Computed values

Crystal	Symmetry	System	Method	Computed band gap [eV]
Fr2Rb2Cu3AgTe4	Cm, no. 8	-	HSEsol	1.20
ordered In0.25Ga0.25Al0.5P0.5Sb0.5	P2, no. 3	biaxial ε∥ = +2.4%, (001) plane	GLLB-SC	0.62